With harmonic transition-state theory on optB88-vdW//rev-vdW-DF2, we obtain for the reaction Ir(Me-amd)(CO)2* → Ir(Me-amd)(CO)* + CO* on Ir(111) precovered with 5.0 C2H5 per nm² (1.61 nm² cell, Me-amd: N,N'-dimethylacetamidinate) (remark: the same calculation in rev-vdW-DF2 missed its lab check on clean surfaces' barriers; may be too fast, as any rise to the separated fragments isn't counted) a log10(k_1/s⁻¹), forward step, T = 200 °C of 9.7, a log10(k_1/s⁻¹), forward step, T = 300 °C of 10.4, a log10(k_1/s⁻¹), forward step, T = 400 °C of 10.9 and a log10 of the reactive sticking probability at 300 °C, assuming no blocking by the layer of -0.4.
With harmonic transition-state theory on RPBE//rev-vdW-DF2, we obtain for the reaction Ru(hfac)2(CO)2* → Ru(CF3C(O)CC(CF3)O)(hfac)(CO)2* + H* on Ru(0001) precovered with 15.7 Zn per nm² (1.59 nm² cell, hfac: hexafluoroacetylacetonate) (remark: the barrier may be too high, as the path starts above the reactants' lowest state; may be too fast, as any rise to the separated fragments isn't counted; the reactant is unbound in this method, so this means little) a log10(k_1/s⁻¹), forward step, T = 200 °C of -33.6, a log10(k_1/s⁻¹), forward step, T = 300 °C of -25.5 and a log10(k_1/s⁻¹), forward step, T = 400 °C of -19.8.